Computed values

formula  space group  case  functional  remark  result
elementary step SiH2Cl2* → SiHCl2* + H* on the Co/Si-terminated CoSi(100) surface precovered by 2.6 acac nm⁻²  -  1.56 nm² cell, acac: acetylacetonate  rev-vdW-DF2  this method missed its lab check on clean surfaces' barriers; any barrier to entering the layer is left out  transition-state energy relative to the gas-phase reactant -0.26 eV
the reactant complex of the gas-phase ligand exchange Al(C2H5)F2 + Zn(C2H5)2 → Al(C2H5)2F + Zn(C2H5)F  -  singlet  ωB97X-D3(BJ)  -  Al–F distance (bond broken in the reaction) 1.72 Å; Al–F Mayer BO (bond cleaved in the reaction) 0.83; Zn–C distance (bond broken in the reaction) 2.12 Å; Zn–C Mayer BO (bond cleaved in the reaction) 0.61; r_Al–C (bond formed during the reaction) 2.13 Å; MBO(Al–C) for the bond formed during the reaction 0.50
(111) surface of CoSi2, terminated by a Si-Co-Si trilayer and initially bare, after adsorbing 12.8 Cl per square nanometre  -  removal of one surface atom as SiCl4(g), in-plane supercell area: 1.10 nm2  r2SCAN+rVV10  not checked against measurements; a rebuilt layer, which a real surface needn't reach; an upper bound  lowest removal energy found among the sites, with any ligands supplied by the surface 0.80 eV
the reaction Rh(acac)(cod)* → Rh(acac)* + cod* on Rh(211) precovered with 7.9 O per nm²  -  1.78 nm² cell, acac: acetylacetonate, cod: 1,5-cyclooctadiene  r2SCAN+rVV10//rev-vdW-DF2  the same calculation in rev-vdW-DF2 missed its lab check on clean surfaces' barriers; the surface itself rearranges; any barrier to entering the layer is left out; DFT didn't follow the whole path; the slab's lower magnetic state isn't used  transition-state energy relative to the gas-phase reactant -0.63 eV
bare Ir(111)  -  N atom (in C2CoNO3; bonded to O and Co, and to Ir of the surface) of reacted Co(CO)3(NO) (split into C2CoNO3 (on Ir) and CO (on Ir)), coverage 0.98 per nm²  r2SCAN on r2SCAN+rVV10 geometries  other products may be lower  ground-state Bader charge of N 0.10 e; Bader atomic charge q(N) in the core-hole final state, hole charge counted -0.38 e; increase in the adsorbate's Bader electron population with the core hole (an overestimate of the charge transfer) 1.06
hafnon (hafnium(IV) silicate)  -  F-on-O substitution complexed with an O vacancy, charge 0, spin 1/2, about Cs symmetry, nucleus: O with 1 Si at 1.63 Å and 2 Hf at 2.12 to 2.25 Å, 3.03 Å from the atom with the most spin, mean of 2 alike  PBEsol on HSE06 geometries  this charge is never the stable one; the sign means little, as η is near 1  e²qQ/h for ¹⁷O -2.57 MHz
rutile tin(IV) oxide  -  In-on-Sn substitution complexed with an In-on-Sn substitution, charge +1, spin 3/2, about C1 symmetry, nucleus: Sn with 6 O at 2.00 to 2.13 Å, 2.13 Å from the atom with the most spin  PBEsol on HSE06 geometries  a lower, rearranged state exists; a state with opposed spins is lower; the ground state is unsure; not a gapped ground state in this method; the isotropic part lacks core polarization  a_iso(¹¹⁹Sn) 67.0 MHz; anisotropic ¹¹⁹Sn hyperfine coupling constant b (A∥ = a + 2b) 1.67 MHz
gaseous Sn(vinyl)3  -  name: trivinyltin  binary-encounter-Bethe (BEB) theory on Hartree-Fock orbitals with an ωB97M-V threshold  this method missed its lab check  maximum total electron-impact ionization cross section 18.8 Å²
(110)-oriented rutile TiO2 whose chlorinated surface holds 2.6 terminal and 2.6 bridging Cl ligands per square nanometre  -  etch step *TiCl + HF(g) → *TiCl-F + H (on 1 O) (HF splitting its H-F bond), in-plane supercell area: 1.15 nm2  r2SCAN+rVV10  includes the strain of a crowded layer; sensitive to the slab's thickness; the saddle covers only a later part of the step; the saddle may be that of another motion  TS Bader partial charge on the reacting Ti atom 2.35 e; TS Bader partial charge on the reacting O atom -1.02 e; TS Bader partial charge on the reacting F atom -0.74 e; TS Bader partial charge on the reacting H atom 0.76 e
ordered Hf0.5Zr0.5O2  Pc, monoclinic  Sc-on-Hf substitution complexed with an Y-on-Hf substitution, polar orthorhombic phase, Hf and Zr in alternate (001) planes, charge -1, spin 1/2, about C1 symmetry, nucleus: O with 1 Sc at 2.05 Å, 1 Zr at 2.14 Å, 1 O at 2.33 Å and 1 Y at 2.43 Å, with the most spin  DD-PBE0 on HSE06 geometries  this charge is never the stable one  ¹⁷O A_iso -45.5 MHz; anisotropic part b of the ¹⁷O hyperfine interaction (A∥ = a_iso + 2b) -83.6 MHz; e²qQ/h for ¹⁷O -9.26 MHz; local spin population from Voronoi analysis 0.540 electrons
V_O-2H complex in a-GaZnO with Ga:Zn = 1:1  -  -  r2SCAN  a learned potential made the glass; not checked against measurements  site-to-site standard deviation of the lowest single-hop barrier from two metal-bound H atoms to one metal-bound H and a hydroxyl group in charge state 0 0.08 eV
sapphire (aluminum(III) oxide)  -  Zn-on-Al substitution complexed with a Zr-on-Al substitution, charge -1, spin 1/2, about C1 symmetry, nucleus: Al with 6 O at 1.85 to 2.01 Å, 3.52 Å from the atom with the most spin  r2SCAN on HSE06 geometries  -  e²qQ/h of ²⁷Al -5.55 MHz; local spin population from Voronoi analysis 0.005 electrons
reactant complex of the gas-phase abstraction NbH3Cp2 + NH2 → NbH2Cp2 + NH3  -  S = 1/2  ωB97X-D3(BJ)  -  Nb–H distance (bond broken in the reaction) 1.73 Å; Nb–H Mayer BO (bond cleaved in the reaction) 0.86; r_N–H (bond formed during the reaction) 3.00 Å; MBO(N–H) for the bond formed during the reaction 0.00
molybdenum monophosphide  P-6m2, hexagonal  Ir-on-P substitution, rich limits from the elemental reference phases or the onset of spontaneous vacancy formation, neglecting secondary compound phases  r2SCAN  not checked against measurements  defect formation energy of dissolved Ir, Mo-rich chemical potentials, bulk Ir reference 2.59 eV; defect formation energy of dissolved Ir, P-rich chemical potentials, bulk Ir reference 4.01 eV
vacancy-compensated Ga-doped Pca2₁ Hf0.5Zr0.5O2, Ga on 12.5% of cation sites and vacancies on 3.12% of O sites  -  film orientation (001), biaxial strain 0%, one Hf14Zr14Ga4O62 SQS, switching path: uniform, via Pbcm, oxygen through the cation planes  r2SCAN  not checked against measurements; includes an atom's hop to another site  barrier height for polarization switching 161.1 meV per formula unit; total energy change on polarization reversal with the dopant configuration frozen 17.2 meV per formula unit; c-axis spontaneous polarization, half the polarization change on switching 77.5 μC/cm²
MgO  Fm-3m  Al on Mg's site next to Sc on Mg's site, charge +1, spin 1/2, about C2v symmetry, nucleus: O with 6 Mg at 2.08 to 2.13 Å, 3.62 Å from the atom with the most spin, mean of 4 alike  PBEsol on HSE06 geometries  -  ¹⁷O A_iso -24.1 MHz; anisotropic part b of the ¹⁷O hyperfine interaction (A∥ = a_iso + 2b) -0.23 MHz; e²qQ/h for ¹⁷O -0.35 MHz; local spin population from Voronoi analysis 0.006 electrons